DFT results

Calculations on NbAg [P4/mmm] with AM05 yield a volume of 16.7 Å³ per atom.
With DFT-r2SCAN, we obtain for ZrNb3Si2 [Fmm2] (+2% biaxial strain in the (010) plane) a maximum distance from Nb to its first-shell neighbors of 3.416 Å and a perpendicular strain ε⊥ along the (010) normal of -1.274 %.
With DFT-HSE06, we obtain for Pb2CdBeTe4 [P3m1] a volume of 36.5 Å³ per atom.
Calculations on C6H28N6S6Ge2 [P-1] with DFT-r2SCAN yield an E_f of -0.30 eV/atom.
With revTPSS, we obtain for TaRh2 [Cmmm] a DOS near EF (about ±0.2 eV) of 0.503 states/eV per atom.
Calculations on UPtSb [P6_3/mmc] with DFT-PBEsol (remark: doubtful: this method may have relaxed the cell to another structure than the given one) yield a volume of 19.8 Å³ per atom.
Calculations on VCu3 [Fm-3m] with PET-OMat-S (machine-learned potential) yield an E_f of 0.15 eV/atom.
Calculations on Ti3Ru [Pm-3n] with DFT (LDA) yield an E_f of -0.30 eV/atom.
Calculations on Sr2PtAuGa12 [I4/mmm] ((100) biaxial strain, ε = +2%) with HISS yield a DOS near EF (about ±0.4 eV) of 0.229 states/eV per atom, an elastic strain energy of 6.043 meV per atom and an average in-plane stress (tensile positive) of 2.411 GPa.
With PBEsol+DMFT, we obtain for MnS2 [R-3m] (on the lattice of TiS2) a largest local d moment surviving at long times in the paramagnet of 3.200 μ_B and a max. instantaneous d moment of 3.428 μ_B.
With WC, we obtain for LuNbCo4 [F-43m] a calculated bandgap of 0.00 eV.
Calculations on Sc2SbS [R-3m] with DFT-HSE06 yield a lowest optical phonon frequency at Γ (imaginary shown as negative) of 171.1 cm⁻¹.